optB86b-vdW predicts that SnGe2Te3 in Cm, No. 8 has a theoretical E_gap of 0.5 eV. revPBE predicts that Cu (copper) in Fm-3m, No. 225 (biaxially strained by -1% in the (001) plane) has an average electron speed at the Fermi level of 11.02 10⁵ m/s. DFT (PBE) predicts that KNaTiF6 in F-43m has an average volume per atom of 16 Å3/atom. DFT (PBE) predicts that Al2InScN4 in P3m1, No. 156 (biaxially strained by -1.5% in the (11-20) plane) has a lowest zone-centre optic mode frequency (negative when imaginary) of 83.24 cm^-1, an average high-frequency dielectric constant of 5.891 and a static refractive index n(0) averaged over directions of 2.427.